## GaNi₃La₄ [#25]
r²SCAN results
R(450 nm): 58 %
R(550 nm): 56 %
R(633 nm): 56 %
R(650 nm): 57 %

## Nb2WFe [P4/mmm]
r²SCAN results
N(EF): 0.71 per eV per atom

## SnSb₂Te₃ [#164]
r²SCAN+rVV10 results
remark: metallic, and in good metals electrons carry most of the heat
B/G: 4.10
longitudinal speed of sound: 2.67 km/s
shear-wave speed cs: 1.15 km/s
mean sound speed: 1.29 km/s
Debye temperature: 122 K
minimum lattice thermal conductivity κ_min: 0.27 W/m-K

## KHg(SCN)3 [P21/m]
HSE06 results
calculated lowest direct bandgap: 3.18 eV
calculated band gap including spin-orbit coupling: 3.09 eV
calculated lowest direct energy gap with spin–orbit effects: 3.18 eV

## Cu₂Sc₂Y [#127]
r²SCAN results
first-neighbor distance r(Cu–Cu): 2.58 angstrom
nearest-neighbour Sc–Cu distance: 2.79 angstrom
nearest-neighbour Y–Cu distance: 2.99 angstrom

## AlGa₃V₁₂ [#47]
r²SCAN results
maximum spin moment within an atomic sphere: 1.25 μ_B

## Sc₈As₃PSe₄ [#166]
r²SCAN results
avg. Bader vol. (Sc): 11.2 Å³
avg. Bader vol. (As): 29.5 Å³
avg. Bader vol. (P): 28.1 Å³
avg. Bader vol. (Se): 29.7 Å³

## Zn₂Ag₅F₁₂ [#12]
HSE06 results
calculated band-gap energy: 1.5 eV